Pd13Al9 (P-3m1, no. 164), gold dopant on a palladium site (site 1 of 4), 1 out of 26 | DFT (PBEsol) | ΔE_sub 0.31 eV
molybdenum, substitutional scandium atom, 1 out of 32 | DFT (r2SCAN) (remark: doubtful) | ΔE_sub -0.19 eV
Ga5AlSb6 (Pmm2, no. 25), zinc dopant on a gallium site (site 2 of 3), 1 out of 10 | DFT (PBEsol) | ΔE_sub 0.38 eV
Ti5C3P2 (R-3m, no. 166), boron dopant on a carbon site (site 1 of 2), 1 out of 12 | MACE-MPA-0 (machine-learned potential) | ΔE_sub 0.92 eV
Ga2AsSb (P1, no. 1), tellurium dopant on an arsenic site (site 2 of 2), 1 out of 8 | DFT (LDA) (remark: doubtful: it includes the strain energy of another functional's geometry) | ΔE_sub 0.64 eV
Hg3Zn2Te5 (Cm, no. 8), vanadium dopant on a zinc site, 1 out of 6 | DFT (PBEsol) | ΔE_sub 1.41 eV
trichromium dicarbide (R-3c, no. 167), vanadium dopant on a chromium site, 1 out of 24 | mBEEF (remark: doubtful: it includes the strain energy of another functional's geometry) | ΔE_sub -1.37 eV
BaCaGeS4 (P21/m, no. 11), nitrogen dopant on a sulfur site (site 1 of 3), 1 out of 16 | PET-OMat-S (machine-learned potential) | ΔE_sub 3.14 eV
Zn3WN4 (Pmn21), Au substituting for Zn (site 2 of 2), 1 in 12 | hybrid DFT (HSE06) | ΔE_sub 4.27 eV
tantalum monoarsenide (I41md, no. 109), platinum dopant on a tantalum site, 1 out of 18 | DFT (PBEsol) | ΔE_sub 2.64 eV
Pd4In3Al (R3, no. 146), zinc dopant on an indium site, 1 out of 12 | DFT (r2SCAN) (remark: doubtful) | ΔE_sub 0.36 eV
Mo2V2Se7Te (Cm), Cr substituting for V (next to 4 Se and 2 Te), 1 in 4 | PET-OMat-S (machine-learned potential) (remark: doubtful: it includes the strain energy of another functional's geometry) | ΔE_sub 0.48 eV
Sr2Pt4Ga3Sn (P-4m2, no. 115), lead dopant on a tin site, 1 out of 4 | DFT (LDA) (remark: doubtful: it includes the strain energy of another functional's geometry) | ΔE_sub 0.95 eV
Ba6Pt2PdAu (R3, no. 146), copper dopant on a platinum site (site 1 of 2), 1 out of 6 | r²SCAN+rVV10 | ΔE_sub 2.00 eV
TaPd2 (Immm, no. 71), silver dopant on a palladium site, 1 out of 18 | DFT (PBEsol) | ΔE_sub 1.06 eV
Cd2Zn3S5 (C2, no. 5), aluminum dopant on a zinc site (site 2 of 2), 1 out of 9 | DFT (PBEsol) | ΔE_sub 0.59 eV